HSE gives orthorhombic AgAu₂Y₃CdMg₂ [Amm2] an energy of formation of -0.61 eV per atom. DFT-LDA gives hexagonal Ni₆VNb [P6̄m2] (remark: doubtful: it includes the strain energy of another functional's geometry) an energy of formation of -0.27 eV per atom. mBEEF predicts that a sheet of TiSn2S2Se4 [C2/m] (1 layer) (remark: doubtful: it includes the strain energy of another functional's geometry) has an energy of formation of -0.59 eV per atom. GGA-PBEsol gives CdHg2Te3 [F222] an energy of formation of -0.06 eV per atom. rSCAN predicts that LiAg3Cl4 [I-42m] (remark: doubtful: it includes the strain energy of another functional's geometry) has an energy of formation of -0.94 eV per atom. WC predicts that orthorhombic Ni₂W [Immm] (remark: doubtful: it includes the strain energy of another functional's geometry) has an energy of formation of -0.10 eV per atom. HSE06+D3(BJ) predicts that monoclinic CdPbBr₂I₂ [C2/m] (remark: doubtful: it includes the strain energy of another functional's geometry) has an energy of formation of -1.07 eV per atom. MACE-MPA-0 (machine-learned potential) predicts that tetragonal Ru₃CuNi₂Pt₂ [I4mm] has an energy of formation of 0.10 eV per atom. optB86b-vdW gives tetragonal Ag₂MgGeSe₄ [I4̄] (remark: doubtful: it includes the strain energy of another functional's geometry) an energy of formation of -0.41 eV per atom. PET-OMAD-S (machine-learned potential) gives monoclinic SnAu₂In₂ [P2₁/m] an energy of formation of -0.18 eV per atom. rVV10 predicts that NbS2 [P-6m2] has an energy of formation of -1.17 eV per atom. When NbS2 (phase not stated) is measured, the formation enthalpy is -356 kJ/mol (298.15 K). r²SCAN predicts that Ti2PtSi2 [P4/mbm] has an energy of formation of -0.95 eV per atom. SG4 gives orthorhombic MgBa₂AsSb [Cmc2₁] (remark: doubtful: it includes the strain energy of another functional's geometry) an energy of formation of -0.95 eV per atom. GGA-PBEsol gives monoclinic In₂CaTe₂S₂ [C2] an energy of formation of -0.75 eV per atom. HSE06+D3(BJ) predicts that orthorhombic Sn₂Te₃S [Fmm2] has an energy of formation of -0.19 eV per atom. PBEsol+D3(BJ) gives Cd4HgSe2Te3 [R3m] (remark: doubtful: it includes the strain energy of another functional's geometry) an energy of formation of -0.25 eV per atom. PET-MAD-S 1.6+D3(BJ) (machine-learned potential) gives LaFAt2 [R3m] an energy of formation of -2.60 eV per atom. r2SCAN+SOC gives rhombohedral Ga₄N₃P [R3m] (remark: doubtful: it includes the strain energy of another functional's geometry) an energy of formation of -0.40 eV per atom. r2SCAN+D3(BJ)-ATM predicts that orthorhombic Mo₃CAs [Cmcm] has an energy of formation of -0.12 eV per atom. DFT-LDA gives monoclinic Ga₂ZnPo₃Te [Cm] (remark: doubtful: it includes the strain energy of another functional's geometry) an energy of formation of -0.12 eV per atom. HSE predicts that hexagonal AuAgNa₂Te₂ [P6̄m2] (remark: doubtful: it includes the strain energy of another functional's geometry) has an energy of formation of -0.63 eV per atom. vdW-DF-cx gives tetragonal InMn₈ [I4/mmm] (remark: doubtful: it includes the strain energy of another functional's geometry) an energy of formation of 0.15 eV per atom. rMS-RPBEl predicts that trigonal Hf₂ZrSe₆ [P3̄1m] (remark: doubtful: it includes the strain energy of another functional's geometry) has an energy of formation of -1.29 eV per atom. r2SCAN+rVV10 gives tetragonal B₂CS [I4̄2d] an energy of formation of -0.30 eV per atom. MACE-MPA-0 (machine-learned potential) gives tetragonal NbTa₈ [I4/mmm] an energy of formation of 0.00 eV per atom. SevenNet-0 (machine-learned potential) gives La2AgAs2O [C2/m] (remark: doubtful: it relaxed to a cell whose proportions differ from the given one's by over 8%) an energy of formation of -1.68 eV per atom. DFT-LDA gives TlBr [Cmcm] (remark: doubtful: it includes the strain energy of another functional's geometry) an energy of formation of -0.94 eV per atom. In the lab, TlBr (Pm-3m) shows a formation enthalpy of -173.2 kJ/mol (298.15 K). SevenNet-0 (machine-learned potential) gives hexagonal Ag₃PtNiY₃ [P6̄2c] an energy of formation of -0.59 eV per atom. SG4 predicts that Ti2Rh8Zn3InGa2 [I4/mmm] (remark: doubtful: it includes the strain energy of another functional's geometry) has an energy of formation of -0.68 eV per atom. DFT-LDA predicts that AgBO2 [I-42d] (remark: doubtful: it includes the strain energy of another functional's geometry) has an energy of formation of -1.71 eV per atom. rVV10 predicts that a sheet of GaAlSeS [P-3m1] (1 layer) has an energy of formation of -0.68 eV per atom. HSE predicts that orthorhombic Pt₄CoFe₅ [Pmmm] (remark: doubtful: it includes the strain energy of another functional's geometry) has an energy of formation of -0.46 eV per atom.